First-principles data

## wurtzite GaN (P63mc), P on N's site next to interstitial F, net spin 0 μB at charge +3 and 1 μB at charge +2, in a metastable form at charge +3
HSE results
remark: it has rearranged away from the named sites; one charge is never the lowest (negative U)
(3+/2+) triple donor level above the valence band: 0.19 eV
(3+/2+) triple donor level below the conduction band: 3.02 eV

## rhombohedral barium titanium oxide (No. 160), palladium replacing titanium (PdTi)
r2SCAN with HSE06 band edges results
remark: less sure for a partly filled d or f shell; the host's gap is unsure
(+/0) donor level above the valence band: 0.69 eV
donor ionization energy (+/0): 3.27 eV

## bixbyite indium sesquioxide (No. 206), tin replacing indium next to an oxygen vacancy (SnIn–VO), indium site having 6 oxygen neighbours, mean distance 2.19 Å, excess of spin-up over spin-down worth 1 μB at charge +2 and 0 μB at charge +1
r²SCAN results
remark: one charge is never the lowest (negative U); the pair isn't bound at some charges; this method missed its lab check
(2+/+) double donor level above the valence band: 1.29 eV
(2+/+) double donor level below the conduction band: 0.38 eV

## antimonselite (antimony(III) selenide), aluminum interstitial (Al_i)
HSE results
remark: a lower state may be missing; this method missed its lab check
(3+/+) transition level above the valence band: 0.74 eV
(3+/+) transition level below the conduction band: 0.70 eV

## CdTe (cadmium telluride), potassium replacing cadmium (KCd)
r2SCAN+rVV10 with HSE06 band edges + a polaron self-interaction correction results
remark: spin-orbit coupling matters here, and is left out; may be too deep; this method missed its lab check
acceptor ionization energy (0/-): 0.49 eV
(0/-) acceptor level below the conduction band: 1.08 eV

## Al on Ge's site in free-standing monolayer GeS (puckered)
dielectric-dependent range-separated hybrid r2SCAN results
remark: such values missed their lab check
(+/0) donor level above the valence band: 1.37 eV
donor ionization energy (+/0): 2.09 eV
vacuum-aligned ε(+1/0): -4.77 eV
acceptor ionization energy (0/-): 2.25 eV
(0/-) acceptor level below the conduction band: 1.21 eV
vacuum-aligned ε(0/-1): -3.89 eV

## 4H-SiC (P63mc), Mg on Si's site next to Ti on Si's site, on the quasi-cubic site of Si and the quasi-cubic site of Si, net spin 1 μB at charge -1 and 0 μB at charge -2
HSE results
(-/2-) double acceptor level above the valence band: 1.10 eV
(-/2-) double acceptor level below the conduction band: 2.04 eV

## MgO (magnesia), scandium replacing magnesium next to scandium replacing magnesium (ScMg–ScMg), most favourable atomic arrangement for each defect charge
r²SCAN results
remark: not checked against measurements
(+/0) donor level above the valence band: 5.15 eV
pressure coefficient of the (+1/0) charge transition level with respect to the valence band edge: 7 meV/GPa
d[EC − ε(+1/0)]/dP: 54 meV/GPa

## cubic dysprosium(III) oxide, titanium interstitial (Ti_i)
HSE results
remark: a lower state may be missing; less sure for a partly filled d or f shell; the host's gap may be too narrow; this method missed its lab check
(4+/3+) transition level above the valence band: 2.44 eV
(4+/3+) transition level below the conduction band: 3.02 eV
(3+/2+) triple donor level above the valence band: 2.92 eV
(3+/2+) triple donor level below the conduction band: 2.54 eV
(2+/+) double donor level above the valence band: 4.07 eV
(2+/+) double donor level below the conduction band: 1.39 eV

## GaAl3P4 (P-43m), Ir on Ga's site, an ordered alloy
HSE results
remark: spin-orbit coupling matters here, and is left out; less sure for a partly filled d or f shell
(+/0) donor level above the valence band: 0.92 eV
donor ionization energy (+/0): 1.38 eV
acceptor ionization energy (0/-): 1.39 eV
(0/-) acceptor level below the conduction band: 0.92 eV

## alpha-arsenic(III) selenide, rhodium replacing arsenic (RhAs), 4e position, CN = 3 (Se), average neighbour distance 2.42 Å
DD-RSH-CAM results
remark: less sure for a partly filled d or f shell
acceptor ionization energy (0/-): 1.45 eV
(0/-) acceptor level below the conduction band: 0.70 eV

## sphalerite (zinc(II) sulfide), manganese interstitial (Mn_i)
HSE results
remark: a lower state may be missing; less sure for a partly filled d or f shell; the host's gap may be too narrow; this method missed its lab check
(2+/+) double donor level above the valence band: 2.32 eV
(2+/+) double donor level below the conduction band: 1.06 eV

## hexagonal lanthanum(III) oxide (No. 164), zinc replacing lanthanum (ZnLa)
r2SCAN with HSE06 band edges results
remark: r2SCAN misplaces the host's 4f levels; the host's gap may be too narrow; this method missed its lab check
(-/3-) transition level above the valence band: 4.59 eV
(-/3-) transition level below the conduction band: 0.69 eV

## Si2CN4 (Aea2), Gd on C's site
DD-RSH-CAM results
remark: this method missed its lab check; 4f levels left out
(3+/+) transition level above the valence band: 2.31 eV
(3+/+) transition level below the conduction band: 5.15 eV
(+/0) donor level above the valence band: 2.99 eV
donor ionization energy (+/0): 4.46 eV
acceptor ionization energy (0/-): 3.71 eV
(0/-) acceptor level below the conduction band: 3.75 eV

## an adatom of As on free-standing monolayer 2H-MoS2
r2SCAN+rVV10 + SOC results
remark: the same atoms are lower as another defect; such values missed their lab check
(+/0) donor level above the valence band: 0.43 eV
donor ionization energy (+/0): 1.30 eV
vacuum-aligned ε(+1/0): -5.70 eV
acceptor ionization energy (0/-): 1.75 eV
(0/-) acceptor level below the conduction band: -0.02 eV
vacuum-aligned ε(0/-1): -4.38 eV

## cristobalite-like germanium diselenide (No. 122), niobium replacing germanium (NbGe)
HSE results
remark: less sure for a partly filled d or f shell; the host's gap may be too narrow; this method missed its lab check
(+/0) donor level above the valence band: 0.80 eV
donor ionization energy (+/0): 1.65 eV
(0/2-) transition level above the valence band: 1.80 eV
(0/2-) transition level below the conduction band: 0.64 eV

## monoclinic hafnium dioxide (No. 14), lanthanum replacing hafnium next to niobium replacing hafnium (LaHf–NbHf), most favourable atomic arrangement for each defect charge
HSE results
remark: its two charges lie on unlike sites or axes; not checked against measurements
acceptor ionization energy (0/-): 4.00 eV
pressure coefficient of the (0/-1) charge transition level with respect to the valence band edge: 9 meV/GPa
d[EC − ε(0/-1)]/dP: -9 meV/GPa

## diamond (carbon), germanium at a substitutional site next to nitrogen at a substitutional site (GeC–NC), most favourable atomic arrangement for each defect charge
HSE results
acceptor ionization energy (0/-): 4.35 eV
pressure coefficient of the (0/-1) charge transition level with respect to the valence band edge: 4 meV/GPa
d[EC − ε(0/-1)]/dP: 2 meV/GPa

## Si (silicon), sulfur at a substitutional site next to a monovacancy (SSi–VSi), most favourable atomic arrangement for each defect charge
r²SCAN results
remark: the spin is unsure; one charge would lose its carrier to a band
acceptor ionization energy (0/-): 0.80 eV
pressure coefficient of the (0/-1) charge transition level with respect to the valence band edge: 22 meV/GPa
d[EC − ε(0/-1)]/dP: -40 meV/GPa

## ordered Hf0.5Zr0.5O2 (No. 7), aluminum replacing zirconium next to tungsten replacing hafnium (AlZr–WHf), atomically ordered alloy, global-minimum geometry for each charge state q
DD-r2SCAN results
remark: its two charges lie on unlike sites or axes; not checked against measurements
(+/0) donor level above the valence band: 3.61 eV
pressure coefficient of the (+1/0) charge transition level with respect to the valence band edge: -3 meV/GPa
d[EC − ε(+1/0)]/dP: 16 meV/GPa

## ordered ZnSe0.25S0.75 (No. 215), rhenium replacing zinc (ReZn), chemically ordered alloy
DD-RSH-CAM results
remark: spin-orbit coupling matters here, and is left out; less sure for a partly filled d or f shell
acceptor ionization energy (0/-): 3.53 eV
(0/-) acceptor level below the conduction band: 0.17 eV

## ferroelectric LiNbO3 (R3c), Ni on Nb's site
r2SCAN with HSE06 band edges results
remark: less sure for a partly filled d or f shell; a charge may not be stable; the host's gap is unsure; this method missed its lab check
(-/2-) double acceptor level above the valence band: 2.25 eV
(-/2-) double acceptor level below the conduction band: 2.78 eV
(2-/3-) triple acceptor level above the valence band: 2.28 eV
(2-/3-) triple acceptor level below the conduction band: 2.75 eV

## an extra Rh atom in borosilicate glass with four B to 15 Si, mean over cells' lowest sites
r²SCAN results
remark: not checked against measurements; the glass is a bond-switching model
(2+/+) double donor level above the valence band: 0.52 eV
(+/0) donor level above the valence band: 3.23 eV
acceptor ionization energy (0/-): 4.22 eV

## AlN (aluminum nitride), silicon replacing aluminum next to yttrium replacing aluminum (SiAl–YAl), most favourable atomic arrangement for each defect charge
DD-r2SCAN results
remark: not checked against measurements
(+/0) donor level above the valence band: 5.77 eV
pressure coefficient of the (+1/0) charge transition level with respect to the valence band edge: 10 meV/GPa
d[EC − ε(+1/0)]/dP: 34 meV/GPa

## trigonal tellurium (No. 152), manganese interstitial (Mn_i)
HSE results
remark: an unsure finite-size correction; a lower state may be missing; spin-orbit coupling matters here, and is left out; less sure for a partly filled d or f shell; this method missed its lab check
(2+/+) double donor level above the valence band: 0.47 eV
(2+/+) double donor level below the conduction band: 0.14 eV

## cubic yttrium(III) oxide (No. 206), germanium replacing yttrium next to a hydrogen interstitial (Ge_Y–H_i), most favourable atomic arrangement for each defect charge
HSE results
remark: its two charges lie on unlike sites or axes; not checked against measurements
(2+/0) transition level above the valence band: 3.29 eV
pressure coefficient of the (+2/0) charge transition level with respect to the valence band edge: 44 meV/GPa
d[EC − ε(+2/0)]/dP: -15 meV/GPa

## an extra Ni atom in amorphous SiOₓ with x = 1.5, mean over cells' lowest sites
HSE06 on r2SCAN geometries results
remark: not checked against measurements; the glass is a bond-switching model; this method may prefer other sites
(+/0) donor level above the valence band: 1.21 eV

## beta-silicon nitride, carbon replacing silicon next to carbon replacing silicon (CSi–CSi), total magnetization (μB): 0 for q = -2, 1 for q = -3, metastable minimum for q = -2
DD-r2SCAN results
remark: it has rearranged away from the named sites; one charge is never the lowest (negative U)
(2-/3-) triple acceptor level above the valence band: 3.70 eV
(2-/3-) triple acceptor level below the conduction band: 3.25 eV

## an extra Co atom in amorphous SiOₓ with x = 1.5, mean over cells' lowest sites
PBEsol on r2SCAN geometries results
remark: not checked against measurements; the glass is a bond-switching model; this method may prefer other sites; inside a band
(2+/+) double donor level above the valence band: -1.05 eV

## alpha-molybdenum ditelluride, scandium replacing molybdenum (ScMo)
G0W0@r2SCAN + r2SCAN+rVV10 relaxation energies results
remark: less sure for a partly filled d or f shell; a charge may not be stable; not converged with the cell's size; not checked against measurements
(2-/3-) triple acceptor level above the valence band: 1.05 eV

## ordered Mg0.5Zn0.5Se (No. 115), titanium interstitial (Ti_i), chemically ordered alloy
r2SCAN+rVV10 with HSE06 band edges results
remark: a lower state may be missing; less sure for a partly filled d or f shell; the host's gap may be too narrow
(2+/+) double donor level above the valence band: 1.70 eV
(2+/+) double donor level below the conduction band: 1.24 eV

## α-quartz SiO2 (P3221), interstitial B, net spin 0 μB at charge +1 and 1 μB at charge 0, in a metastable form at charge 0
r²SCAN results
remark: one charge is never the lowest (negative U); this method missed its lab check
(+/0) donor level above the valence band: 5.70 eV
donor ionization energy (+/0): 0.90 eV